tetragonal BiIO, 2D sheet, 2L; PBE+D3; E_vac − E_VBM 6.26 eV
SnGe [F-43m], (110) surface, 6.6 Å film, hydrogen-capped; optB88-vdW; E_vac − E_VBM 4.88 eV
Br₄Cl₂Mg₃, 2D sheet; r²SCAN+D3(BJ); E_vac − E_VBM 7.93 eV
B1 IK, (0 0 1) surface plane, thickness t = 10.8 Å; HSE06@PBE; E_vac − E_VBM 6.39 eV [observed: IK (Fm-3m): ionisation energy = 7.19 eV (photoelectric threshold)]
α-cristobalite GeO₂, (0 0 1) surface plane, thickness t = 10.8 Å; DFT-r2SCAN; E_vac − E_VBM 8.33 eV
CsGaS₂-mC16, (0 0 1) surface plane, thickness t = 8.3 Å; DFT-PBE; E_vac − E_VBM 5.24 eV
MgNbO₆Ta [#113], (1 0 0) surface plane, thickness t = 9.5 Å; SCAN; E_vac − E_VBM 8.31 eV
CaF2 [Pnma], (010) surface, 7.3 Å film; vdW-DF-C09; E_vac − E_VBM 7.54 eV [observed: CaF2 (Fm-3m): ionisation energy = 11.96 eV (printed as work function, counted from valence band top)]
S₂Sn, 2D sheet; DFT-PBE; E_vac − E_VBM 6.81 eV
cubic BaCl₂, (1 1 0) surface plane, thickness t = 15.5 Å; DFT-r2SCAN; E_vac − E_VBM 6.48 eV
Bi₂O₂Se [#139], (1 0 1) surface plane, thickness t = 11.1 Å; PBE+D3; E_vac − E_VBM 4.57 eV [observed: Bi2O2Se (I4/mmm): ionisation energy = 5.1 eV (n-type, valence band level)]
rock-salt PbSe [#225], (0 0 1) surface plane, thickness t = 18.5 Å; DFT-r2SCAN; E_vac − E_VBM 4.62 eV
CrSiTe₃, 2D sheet; DFT-PBEsol; E_vac − E_VBM 4.94 eV
GeSb₄Se₄SnTe₄ [#8], 2D sheet, 1 ML; DFT (LDA) (remark: doubtful); E_vac − E_VBM 5.14 eV
Al2O3, (0001) film, about 11 Å thick, with In for the outermost Al; DFT-PBEsol; E_vac − E_VBM 4.58 eV
AsNiP [#29], (0 1 0) surface plane, thickness t = 5.6 Å; DFT-r2SCAN; E_vac − E_VBM 4.83 eV
MgPb3I8 [P2/m], sheet, 1 layer; PBE0@PBE; E_vac − E_VBM 7.03 eV
H₂O₆P₂Zr [#164], 2D sheet, 2L; rVV10; E_vac − E_VBM 6.64 eV
hexagonal CdTe, (112̄0) surface plane, thickness t = 9.3 Å; HSE06@PBE; E_vac − E_VBM 5.87 eV [observed: CdTe (F-43m): ionisation energy = 5.8 eV]
YPO4, (100) film, about 10 Å thick, with Se for the outermost O; DFT-PBEsol; E_vac − E_VBM 4.59 eV
Ge₂STe [#8], (0 1 0) surface plane, thickness t = 8.1 Å; DFT-HSE06; E_vac − E_VBM 5.34 eV
MgZr2O5 [Cmcm], (001) surface, 10.4 Å film; PW91; E_vac − E_VBM 5.41 eV
Sn3Ge5S3Se5 [Pm], sheet, 1 layer; HSE06@PBE (remark: doubtful); E_vac − E_VBM 4.92 eV
BaSSe [#9], (0 1 0) surface plane, thickness t = 4.9 Å; DFT-PBE; E_vac − E_VBM 5.27 eV